ordered InP0.6As0.4 (C2)
functional: PBEsol
formation energy: -0.20 eV per atom

CaCd (Fd-3m)
functional: r2SCAN
average volume per atom: 25.4 Å³ per atom

KSnTa2O6 (Fm-3m)
functional: PBEsol
K0: 206 GPa

Pt4NiHg (P4/mmm), on the lattice of Pt4NiZn
functional: PBEsol+DMFT
largest paramagnetic-state d-shell local moment at long times: 0.320 μ_B
largest instantaneous d-shell magnetic moment: 1.053 μ_B
quasiparticle mass renormalisation: 1.283

Mg2HfPb (P4/mmm)
functional: HSE06
average volume per atom: 21.7 Å³ per atom

Sc4CPb2 (I4/mmm)
functional: PET-OMat-S (machine-learned potential)
elastic modulus C44: 22.32 GPa
polycrystalline Poisson's ratio ν (Hill average): 0.259
longitudinal wave velocity of the polycrystalline aggregate: 4.455 km s⁻¹
shear sound speed (polycrystalline): 2.541 km s⁻¹
θD from the mean sound velocity: 300.5 K

BNH5Br (Cmc21), on the lattice of BNH5Cl
functional: HSE06+BSE
EB of the lowest-lying direct exciton: 1.510 eV
optical gap (lowest bright exciton): 5.239 eV
strong-absorption onset (α = 10 μm⁻¹): 5.653 eV
reflectance at 589 nm: 9.168 %
refractive index n (λ = 589 nm): 1.869

Cr3Ge (Pm-3n), -1% uniaxial strain along [111]
functional: r2SCAN
length of lattice vector a: 4.532 Å
mass per unit volume: 8.155 g/cm^3
mean distance to the closest neighbouring atom: 2.331 Å
minimum distance from Ge to its nearest neighbors: 2.527 Å
longest center-to-vertex distance in the Ge coordination polyhedron: 2.541 Å
mean strain normal to the load axis: 0.280 %
expt.: unstrained Cr3Ge (cubic, Pm-3n): density = 7.68 g/cm³ (theoretical); unstrained Cr3Ge (β-W type, Pm-3n): a = 4.623 Å

TiNbAl6 (Cmmm)
functional: OFR2
mean density of states in a window of roughly ±0.4 eV centred on EF: 0.323 states/eV per atom

Cu2HgPbSeTe3 (Cm), in the Cu2HgGeSeTe3 lattice
functional: r2SCAN
mean distance to the closest neighbouring atom: 2.489 Å
average distance from the Pb site to its 4 nearest neighbors: 2.801 Å

URhGa5 (P4/mmm), uniaxial strain ∥ [100]: +2.4%
functional: MS1
mean density of states in a window of roughly ±0.2 eV centred on EF: 0.587 states/eV per atom

Hf3Pt2NiSi3 (P3m1)
functional: TASK
electron effective mass m*: 0.99 mₑ